First-principles data

compound; symmetry; system; theory; nuclear quadrupole coupling constant (NQCC) of gallium-69 [MHz]; Voronoi atomic spin population ρ [electrons]
wurtzite gallium mononitride; P6₃mc; S_{N}-Li_{Ga} pair, charge 0, spin 1/2, about Cs symmetry, nucleus: Ga with 4 N at 1.94 to 1.96 Å, 3.51 Å from the atom with the most spin, mean of 2 alike; PBEsol on HSE06 geometries; 3.27; -0.001